Simulation summary

| Compound | Symmetry | Case | Functional | Remark | Result | measured |
|---|---|---|---|---|---|---|
| MnP-type PtSi | - | neutral native silicon interstitial (Si$_{\mathrm{i}}$), 32-atom cell, Pt-rich | PBE | doubtful: it includes the strain energy of another functional's geometry | E$_{f}$ 6.83 eV | - |
| bronze-phase TiO$_{2}$ (1 0 0) surface | - | 17.3 Å film | LDA | - | E$_{vac}$ − E$_{VBM}$ 7.81 eV | TiO2 (anatase, I41/amd): ionisation energy 7.3 eV (valence band maximum relative to vacuum) |
| NiCoGeSi (0 0 1) surface | P2$_{1}$, monoclinic | 4.5 Å film | PBEsol | - | WF 4.68 eV | - |
| Zn$_{4}$TeO$_{3}$ | P$\bar{4}$3m, cubic | - | PBE | - | ρ 5.739 g/cm³; ⟨d$_{NN}$⟩ 2.140 Å; lattice constant a 5.020 Å; average distance between O and its 4 nearest neighbours 2.090 Å | - |
| GeSb$_{2}$S$_{2}$Te$_{2}$ | R3m, rhombohedral | sheet, 1 layer | PBEsol | doubtful | E$_{vac}$ − E$_{VBM}$ 6.27 eV | - |
| monoclinic CoGe | C2/m | (100) surface, 5.8 Å film | PBE | doubtful: the average over energy may be far from the value at the Fermi level itself, and can even change the other way | mean density of states in a window of roughly ±0.2 eV centred on E$_{F}$ 0.870 states/eV per atom | - |
| graphite (C) | P6$_{3}$/mmc, hexagonal | substitutional boron (B$_{\mathrm{C}}$) (site 1 of 2), 1 in 36 | rev-vdW-DF2 | - | lattice constant a 2.477 Å; c 6.607 Å; mean distance between the dopant and its 3 nearest neighbours 1.484 Å; relative change in volume per atom 0.888 % | - |
| β-GaAlO$_{3}$ (1 0 0) surface | - | 5.9 Å film | PBE | - | E$_{vac}$ − E$_{CBM}$ 3.88 eV | - |